Calculated properties

We ran GFN1-xTB (tight binding) on orthorhombic Mo<sub>3</sub>WS<sub>8</sub> (Imm2, No. 44) (remark: doubtful) and found that its reciprocal of the direction-averaged inverse hole effective mass is 1.391 m0. We ran r²SCAN on palmierite-type Ba<sub>3</sub>Nb<sub>2</sub>O<sub>8</sub> (R-3m, No. 166) and found that its reciprocal of the direction-averaged inverse hole effective mass is 1.708 m0. When orthorhombic AgS<sub>2</sub>TaO<sub>7</sub> (Cmcm, No. 63) (ε<sub>biax</sub> = +0.8% in the (100) plane) is calculated with rev-vdW-DF2, the reciprocal of the direction-averaged inverse hole effective mass is 3.919 m0, the total energy per atom referenced to zero strain is 0.525 meV per atom and the mean in-plane normal stress in the tension-positive convention is 0.985 GPa. When trigonal RaBi<sub>2</sub>O<sub>6</sub> (P-31m, No. 162) is calculated with TASK (remark: doubtful), the reciprocal of the direction-averaged inverse hole effective mass is 1.787 m0. When cubic LiVOsSn (F-43m, No. 216) is calculated with MS0, the reciprocal of the direction-averaged inverse hole effective mass is 0.517 m0. We ran r²SCAN+SOC on 1T-Sc2CCl2 (P-3m1) (remark: doubtful) and found that its reciprocal of the direction-averaged inverse hole effective mass is 1.034 m0. We ran r²SCAN+rVV10 on LiNbO3-type MgTiO3 (R3c) (+2.25% uniaxial strain along [1-100]) and found that its reciprocal of the direction-averaged inverse hole effective mass is 2.073 m0. When rhombohedral BaCdS<sub>2</sub>O<sub>8</sub> (R-3, No. 148) is calculated with MS-PBEl (remark: doubtful), the reciprocal of the direction-averaged inverse hole effective mass is 3.708 m0. When Bi6O8Se (R-3) is calculated with LAK (remark: doubtful), the reciprocal of the direction-averaged inverse hole effective mass is 1.788 m0. When MgCdZnPbS4 (I-4) is calculated with r²SCAN, the reciprocal of the direction-averaged inverse hole effective mass is 0.895 m0. When trigonal MgZn<sub>2</sub>Se<sub>2</sub>Te (P3m1, No. 156) is calculated with r²SCAN, the reciprocal of the direction-averaged inverse hole effective mass is 0.395 m0. We ran BLYP on Li2CdGeS3Se (Cm) (remark: doubtful) and found that its reciprocal of the direction-averaged inverse hole effective mass is 1.454 m0. We ran HLE17 on HgAlSbSe (R3m) and found that its reciprocal of the direction-averaged inverse hole effective mass is 0.176 m0. We ran MN15-L on hexagonal LiAgC<sub>2</sub> (P-6m2, No. 187) (ε<sub>biax</sub> = +1.5% in the (0001) plane) and found that its reciprocal of the direction-averaged inverse hole effective mass is 1.345 m0. When orthorhombic C<sub>3</sub>H<sub>3</sub>BrO<sub>2</sub> (Cmc2<sub>1</sub>, No. 36) (at 2 GPa) is calculated with PBEsol+D4 (remark: doubtful), the reciprocal of the direction-averaged inverse hole effective mass is 3.139 m0. When C5H5ClIAs (P21/m) is calculated with rVV10 (remark: doubtful), the reciprocal of the direction-averaged inverse hole effective mass is 2.561 m0. We ran PBEsol on rhombohedral MgTiN<sub>2</sub> (R-3m, No. 166) (remark: doubtful: the gap is so narrow that the bands may be inverted) and found that its reciprocal of the direction-averaged inverse hole effective mass is 0.379 m0. When KTlO (C2/m) (+1.6% uniaxial strain along [100]) is calculated with vdW-DF, the reciprocal of the direction-averaged inverse hole effective mass is 2.006 m0, the total energy per atom referenced to zero strain is 0.506 meV per atom and the uniaxial stress σ (positive in tension) is 0.386 GPa. We ran MS-B86bl on Na2Ta2Se3S (P3m1) (remark: doubtful) and found that its reciprocal of the direction-averaged inverse hole effective mass is 0.713 m0. When trigonal PbSnZn<sub>2</sub>Te<sub>4</sub> (P3m1, No. 156) is calculated with PBEsol (remark: doubtful: the gap is so narrow that the bands may be inverted), the reciprocal of the direction-averaged inverse hole effective mass is 0.363 m0. We ran BLYP on monoclinic PbGe<sub>3</sub>O<sub>8</sub> (C2/m, No. 12) (ε_[010] = -1.6%, uniaxial) and found that its reciprocal of the direction-averaged inverse hole effective mass is 1.679 m0. We ran PBEsol on cubic Cs<sub>2</sub>LiInCl<sub>6</sub> (Fm-3m, No. 225) (remark: doubtful) and found that its reciprocal of the direction-averaged inverse hole effective mass is 1.325 m0. We ran MGGAC on C7H7NO2S4 (P21/c) (at 1 GPa) (remark: doubtful) and found that its reciprocal of the direction-averaged inverse hole effective mass is 4.595 m0. When rhombohedral Ga<sub>2</sub>Al<sub>5</sub>P<sub>4</sub>As<sub>3</sub> (R3m, No. 160) (ε<sub>biax</sub> = +1% in the (10-10) plane) is calculated with r²SCAN, the reciprocal of the direction-averaged inverse hole effective mass is 0.265 m0, the total energy per atom referenced to zero strain is 2.239 meV per atom and the mean in-plane normal stress in the tension-positive convention is 1.698 GPa.